First-principles data

When P replacing Te (P_Te) in Hf6FeTe2 (#157) (substitution level 1/6) is calculated with LAK (remark: doubtful: it includes the strain energy of another functional's geometry), the energy of substitution is -1.48 eV.
When Sn replacing Ga (Sn_Ga) (site 2 of 3) in In4Ga3AlSb8 (#8) (substitution level 1/6) is calculated with HSE (remark: doubtful), the energy of substitution is 0.93 eV.
When Pd replacing Cu (Pd_Cu) (site 2 of 2) in SrCu (#194) (substitution level 1/16) is calculated with PET-MAD-S 1.6 (machine-learned potential), the energy of substitution is -1.14 eV.
We ran PET-OMat-S (machine-learned potential) on Pb replacing Al (Pb_Al) (site 1 of 2) in MnAl3 (#139) (substitution level 1/27) and found that its energy of substitution is 2.68 eV.
When C replacing N (C_N) (next to 1 Hf and 5 Ti) in HfZr2Ti5N4 (#25) (substitution level 1/12) is calculated with MACE-MPA-0 (machine-learned potential), the energy of substitution is 1.94 eV.
When Ni replacing Si (Ni_Si) (next to 1 Ir, 1 Si and 7 Y) in Y2IrSi2 (#12) (substitution level 1/12) is calculated with PET-OMat-S (machine-learned potential), the energy of substitution is 1.32 eV.
We ran r2SCAN+D3(BJ)-ATM+SOC on Be replacing Al (Be_Al) (site 3 of 3) in Al6As5Sb (#115) (substitution level 1/12) (remark: doubtful: it includes the strain energy of another functional's geometry) and found that its energy of substitution is 0.94 eV.
When Mn replacing Ni (Mn_Ni) in Ti2Ni2Zn3 (#166) (substitution level 1/8) is calculated with HSE, the energy of substitution is 2.91 eV.
When Cr replacing Fe (Cr_Fe) in H4FeO2Br2 (#12) (substitution level 1/5) is calculated with r2SCAN+rVV10 (remark: doubtful: the run may have ended in a false, metastable or unconverged electronic or spin state), the energy of substitution is -0.79 eV.
When F replacing B (F_B) in Mg2Ir5B2As (#127) (substitution level 1/12) is calculated with r2SCAN+SOC (remark: doubtful: it includes the strain energy of another functional's geometry), the energy of substitution is 1.04 eV.
When I substituting for Te (site 1 of 3) in Ca6SeTe5 (C2/m) (1 in 20) is calculated with HSE (remark: doubtful), the energy of substitution is 1.11 eV.
We ran r2SCAN+rVV10 on Cu replacing Co (Cu_Co) in CoHfF6 (#225) (substitution level 1/4) (remark: doubtful: the run may have ended in a false, metastable or unconverged electronic or spin state) and found that its energy of substitution is 0.77 eV.
When Ge replacing As (Ge_As) in Ag2ZnAsS4 (#82) (substitution level 1/4) is calculated with MACE-MPA-0 (machine-learned potential), the energy of substitution is -1.52 eV.
We ran HSE on C replacing O (C_O) (site 1 of 4) in Mg2SiO4 (#36) (substitution level 1/24) and found that its energy of substitution is 8.52 eV.
When Ge replacing Al (Ge_Al) in fluorite-type AuAl2 (substitution level 1/16) is calculated with PET-MAD-S 1.6 (machine-learned potential), the energy of substitution is 0.79 eV.
We ran GGA-PBEsol on Co replacing Si (Co_Si) in chalcopyrite MgSiAs2 (substitution level 1/10) (remark: doubtful) and found that its energy of substitution is 1.81 eV.
When Re replacing Cd (Re_Cd) in stannite Cu2CdGeTe4 (substitution level 1/4) is calculated with r²SCAN, the energy of substitution is 3.47 eV.
We ran GAM on Au replacing Ir (Au_Ir) in Ti2IrSi2 (#127) (substitution level 1/8) (remark: doubtful: it includes the strain energy of another functional's geometry) and found that its energy of substitution is 1.97 eV.
We ran LDA on Br replacing O (Br_O) in LiNbO2 (#194) (substitution level 1/16) (remark: doubtful: it includes the strain energy of another functional's geometry) and found that its energy of substitution is 6.68 eV.
When P replacing Te (P_Te) (site 2 of 2) in Ag2Ga2SeTe3 (#5) (substitution level 1/12) is calculated with r²SCAN, the energy of substitution is 1.00 eV.
We ran MACE-MPA-0 (machine-learned potential) on Sb replacing Mo (Sb_Mo) in TiMo2TaS8 (#187) (substitution level 1/6) (remark: doubtful: it includes the strain energy of another functional's geometry) and found that its energy of substitution is 4.85 eV.
When Ag replacing Mg (Ag_Mg) in MgIn2SnAs4 (#121) (substitution level 1/5) is calculated with r²SCAN, the energy of substitution is 2.24 eV.
When Sb replacing Se (Sb_Se) (site 1 of 8) in a sheet of Hf3Ti2Se8Te2 (substitution level 1/16) is calculated with r2SCAN+D3(BJ), the energy of substitution is 2.22 eV.
When Se replacing W (Se_W) in WP2 (#36) (substitution level 1/12) is calculated with PET-OMat-S (machine-learned potential), the energy of substitution is 3.59 eV.
We ran HSE on Te replacing Br (Te_Br) in Ba2AuO2Br (#166) (substitution level 1/4) (remark: doubtful: it includes the strain energy of another functional's geometry) and found that its energy of substitution is 3.40 eV.
We ran PET-OMat-S (machine-learned potential) on Sb replacing Mo (Sb_Mo) in TaWMoN3 (#143) (substitution level 1/6) and found that its energy of substitution is 3.89 eV.
We ran r²SCAN on Fe replacing Ga (Fe_Ga) (site 2 of 3) in InGa5PAs5 (#3) (substitution level 1/10) and found that its energy of substitution is 1.59 eV.
When Ca replacing Sr (Ca_Sr) in SrZnSb2 (#129) (substitution level 1/8) is calculated with MACE-MPA-0 (machine-learned potential), the energy of substitution is 0.21 eV.
We ran GGA-PBEsol on Sb replacing Te (Sb_Te) in Y4GeBi2Te (#10) (substitution level 1/4) and found that its energy of substitution is 0.82 eV.
We ran r²SCAN on N replacing Se (N_Se) in a sheet of SbSeCl (substitution level 1/10) (remark: doubtful: it includes the strain energy of another functional's geometry) and found that its energy of substitution is 2.15 eV.
When As replacing Bi (As_Bi) in Ca5Bi3 (#193) (substitution level 1/12) is calculated with LDA (remark: doubtful: it includes the strain energy of another functional's geometry), the energy of substitution is -0.32 eV.
We ran r2SCAN+SOC on As replacing Te (As_Te) (site 4 of 8) in ordered Hg0.875Zn0.125Te (#6) (substitution level 1/16) (remark: doubtful: it includes the strain energy of another functional's geometry) and found that its energy of substitution is 0.77 eV.